Simulation summary

r2SCAN+rVV10 predicts that F-43m CdS(110) on Pnma GeS(001) has a separation work of 0.300 J/m^2, a minimum atom–atom distance between film and substrate of 2.59 Å and an interface dipole of 0.121 eV.

r2SCAN+rVV10 gives cubic AcH2(111) on a monoclinic Ba2Bi2O5(10-1) substrate (remark: this method failed a lab check: work of separation) a separation work of 2.37 J/m^2.

r2SCAN+rVV10 gives tetragonal CaMoO4(001) on a monoclinic Bi2O3(010) substrate a separation work of 0.413 J/m^2, a minimum atom–atom distance between film and substrate of 2.33 Å and an interface dipole of 0.270 eV.

r2SCAN+rVV10 gives fluorite-type PrH2(111) on a hexagonal Nb2GaC(0001) substrate, lattice match 2 a separation work of 2.42 J/m^2, a minimum atom–atom distance between film and substrate of 1.92 Å and a work function difference (PrH2 minus Nb2GaC) of -2.06 eV.